DFT results

formula & case & method & remark & onset of the O K-edge absorption (where the cross-section reaches 0.25 Mb) [eV] & centroid of the O K-edge absorption (over 528 to 548 eV) [eV] & peak energy of the O K-edge absorption (1st of 3 peaks) [eV] & peak energy of the O K-edge absorption (2nd of 3 peaks) [eV] & peak energy of the O K-edge absorption (3rd of 3 peaks) [eV] \\
\hline
amorphous InGaZnO4 (cooled at 270 K/ps) & O atom (of a hydroxyl; neighbours Ga at 1.88 Å (which has 4 O), In at 2.24 Å (6 O), Zn at 2.25 Å (5 O); H at 1.001 Å; 1.0 Å from the defect) at interstitial H (charge +1; as a hydroxyl; nearest metals Ga at 2.3 Å, Ga at 2.7 Å, Zn at 2.7 Å, In at 2.8 Å and Zn at 3.0 Å), 1 eV broadening, energy scale calibrated to ZnO's measured peak & r2SCAN with a full core hole & such values missed their lab check; a learned potential made the glass & 533.78 & 539.57 & 535.8 & 538.5 & 541.4 \\